- (211) B2MgSi surface (P4_2/mmc): r²SCAN work function Φ 3.1 eV
- Br2F2Pt (Pmna): HSE06 theoretical energy gap 1.6 eV
- HfLi2MgO4 (P2/c): r²SCAN V/N 10 Å³/atom
- Ti3Si2 (P63mc), interstitial N: LDA binding energy of a single interstitial N atom 4.52 eV, volume change on inserting one N atom -1.8 Å3, ΔM_tot of the cell on adding one N atom 0.00 μ_B
- Li5O5Ta (C2/m): r²SCAN density 4.60 g cm⁻³, ΔE vs. competing phases 4 meV/atom, cohesive energy E_c 5.24 eV atom⁻¹
- O6PdTi2 (P4_2/mnm): r²SCAN theoretical minimum vertical gap between the valence and conduction bands 0.67 eV
- As2Si (Pnma), H_i: the study of a defect (r²SCAN+rVV10, against HSE06's band edges) E_f(defect) at E_F = (E_V + E_C)/2 for the most favorable chemical potentials 1.53 eV
- CaO8PbV2 (Cc): r²SCAN+U magnetic moment per atom 0.0 Bohr magnetons per atom
- Zn15Sn16GeAs8P24 (P1): r²SCANh magnetic moment per atom 0.0 Bohr magnetons per atom
- B10Hf5PbTa2Tl (P3m1): r²SCAN density 12.33 g cm⁻³, ΔE vs. competing phases 92 meV/atom, cohesive energy E_c 6.82 eV atom⁻¹, DOS at the Fermi level 0.21 per eV per atom
- K2Pd3Se6Sn (R-3m): r²SCAN density 5.19 g cm⁻³, cohesive energy E_c 3.44 eV atom⁻¹
- CsTlZnB2O5 (P-1): HSE06 theoretical energy gap 4.7 eV
- Hf3Cu2Ag (P4/nmm), (001) surface: r²SCAN γ_surf 1.2 J/m2
- Ba2CsHf2O12RbTa2 (Pmma): r²SCAN G 52 GPa, Young modulus 132 GPa
- Na3Se4V (Pna2_1): r²SCAN+rVV10 G 11 GPa, Young modulus 29 GPa
- CdMgS4Si (I-4), Li_Mg: r²SCAN+rVV10, against HSE06's band edges acceptor transition level of the dopant relative to the valence-band maximum 0.82 eV, deepest defect level measured from the nearest band edge 0.82 eV
- GaP6N11 (Cm): DD-r²SCANH with spin-orbit coupling minimum direct energy gap less the fundamental gap with the dielectric-dependent hybrid DD-r²SCANH 0.00 eV
- BaCeO4Sr (Pnma): r²SCANh magnetic moment per atom 0.0 Bohr magnetons per atom
- O49Ti24 (Amm2): r²SCAN magnetic moment per atom 0.0 Bohr magnetons per atom
- Ba3Ge2Se2 (Amm2): HSE06 theoretical energy gap 1.6 eV
- AlN3Ti4 MAX phase: r²SCAN density 4.81 g cm⁻³, ΔE vs. competing phases -23 meV/atom, cohesive energy E_c 6.23 eV atom⁻¹, DOS at the Fermi level 0.15 per eV per atom; vs lab value: density 4.7 g/cm³ (413 MAX phase)
- BaBe4CaN4 (P4/nbm): DD-RSH-CAM with spin-orbit coupling theoretical DD-RSH-CAM direct–fundamental gap difference E_g,dir − E_g 0.03 eV
- MoSeS (P3m1), (0001) surface: r²SCAN+rVV10 γ_surf 0.2 J/m2
- CrB-type CoTh: r²SCAN+rVV10 enthalpy of formation -0.2 eV atom⁻¹